Simulation summary

r2SCAN meta-GGA run on Mo-Ni-Zn compound MoNi5Zn4 (P4/mmm, No. 123) finished: ħω_p (intraband, unscreened) = 4.96 eV, minimum Drude plasma frequency over polarization directions = 4.87 eV, energy of the lowest-lying plasmon = 13.75 eV, plasmonic FOM (−Re ε/Im ε) at 633 nm = 0.37, fraction of incident sunlight absorbed by an opaque specimen = 36 %, T_vis of a 10 nm film = 26 %
r2SCAN meta-GGA run on Y-Au-In compound YAu11In (C2/m, No. 12) finished: Y 4d PDOS at E_F (states/eV/Y atom) = 0.66, Au 5d PDOS at E_F (states/eV/Au atom) = 0.087, In 5s PDOS at E_F (states/eV/In atom) = 0.094, In 5p PDOS at E_F (states/eV/In atom) = 0.45